We ran r²SCAN on LaPtCu2Ga2 (Cmmm) and found that its La 5d PDOS at E_F (states/eV/La atom) is 1.00, its La 4f PDOS at E_F (states/eV/La atom) is 0.086, its Pt 5d PDOS at E_F (states/eV/Pt atom) is 0.37, its Cu 3d PDOS at E_F (states/eV/Cu atom) is 0.15, its Ga 4s PDOS at E_F (states/eV/Ga atom) is 0.056 and its Ga 4p PDOS at E_F (states/eV/Ga atom) is 0.43. When nickel monoboride (I41/amd) is calculated with r²SCAN, the Ni 3d PDOS at E_F (states/eV/Ni atom) is 0.85 and the B 2p PDOS at E_F (states/eV/B atom) is 0.33. We ran r²SCAN on ScAgAu4 (C2/m) and found that its Sc 3d PDOS at E_F (states/eV/Sc atom) is 0.78, its Ag 4d PDOS at E_F (states/eV/Ag atom) is 0.087 and its Au 5d PDOS at E_F (states/eV/Au atom) is 0.074. When VPdGa2 (P4/mmm) is calculated with r²SCAN, the V 3d PDOS at E_F (states/eV/V atom) is 0.63, the Pd 4d PDOS at E_F (states/eV/Pd atom) is 0.24, the Ga 4s PDOS at E_F (states/eV/Ga atom) is 0.023 and the Ga 4p PDOS at E_F (states/eV/Ga atom) is 0.22. We ran r²SCAN on La4Sn2O (I4/mmm) and found that its La 5d PDOS at E_F (states/eV/La atom) is 0.63, its La 4f PDOS at E_F (states/eV/La atom) is 0.075, its Sn 5s PDOS at E_F (states/eV/Sn atom) is 0.003, its Sn 5p PDOS at E_F (states/eV/Sn atom) is 0.16 and its O 2p PDOS at E_F (states/eV/O atom) is 0.014. When Sc2Zr3Zn2 (R3m) is calculated with r²SCAN, the Sc 3d PDOS at E_F (states/eV/Sc atom) is 0.41, the Zr 4d PDOS at E_F (states/eV/Zr atom) is 0.32 and the Zn 3d PDOS at E_F (states/eV/Zn atom) is 0.007. When Pd2AsO4 (P-1) is calculated with r²SCAN, the Pd 4d PDOS at E_F (states/eV/Pd atom) is 0.50, the As 4s PDOS at E_F (states/eV/As atom) is 0.010, the As 4p PDOS at E_F (states/eV/As atom) is 0.044 and the O 2p PDOS at E_F (states/eV/O atom) is 0.21. We ran r²SCAN on Ca8Pd2Zn (Cm) and found that its Ca 3d PDOS at E_F (states/eV/Ca atom) is 0.59, its Pd 4d PDOS at E_F (states/eV/Pd atom) is 0.072 and its Zn 3d PDOS at E_F (states/eV/Zn atom) is 0.004. When TmRh2Ge2 (I4/mmm) is calculated with r²SCAN, the Tm 5d PDOS at E_F (states/eV/Tm atom) is 0.66, the Rh 4d PDOS at E_F (states/eV/Rh atom) is 0.49, the Ge 4s PDOS at E_F (states/eV/Ge atom) is 0.023 and the Ge 4p PDOS at E_F (states/eV/Ge atom) is 0.25. When Ba3Au4Bi4 (Immm) is calculated with r2SCAN+rVV10, the Ba 5d PDOS at E_F (states/eV/Ba atom) is 0.28, the Au 5d PDOS at E_F (states/eV/Au atom) is 0.046, the Bi 6s PDOS at E_F (states/eV/Bi atom) is 0.013 and the Bi 6p PDOS at E_F (states/eV/Bi atom) is 0.22. We ran r²SCAN on MnNi9Al2 (P4/mmm) and found that its Mn 3d PDOS at E_F (states/eV/Mn atom) is 0.38, its Ni 3d PDOS at E_F (states/eV/Ni atom) is 0.54 and its Al 3p PDOS at E_F (states/eV/Al atom) is 0.16. When Y3Mg4 (P63/m) is calculated with r²SCAN, the Y 4d PDOS at E_F (states/eV/Y atom) is 1.29.